Simulation summary

When cubic CsKRbIrH6 (space group #216) is calculated with r2SCAN (remark: doubtful: the cell and its end members may not have kept one structure), the formation energy referenced to the Fm-3m phases of Cs2RbIrH6 and K2RbIrH6 is 8.732 meV/atom.